Computed values

formula & case & functional & remark & activation barrier (from the adsorbed state) [eV] & transition-state energy (relative to the separated reactants) [eV] & reverse barrier (from the adsorbed products) [eV] & overall barrier (largest rise from any state to a later one, desorption included) [eV] \\
\hline
chlorinated α-Al$_2$O$_3$(0001), with 5.1 terminal Cl and 5.1 bridging OH per nm² & reaction O-H* + AlMe2(OiPr) → O-AlMe(OiPr)* + CH4 (first ligand exchange), 1.37 nm² surface cell & HSE06-D3(BJ)//r2SCAN+rVV10 & r2SCAN+rVV10 missed its lab check on barriers & 1.20 & -0.23 & 2.29 & 1.20 \\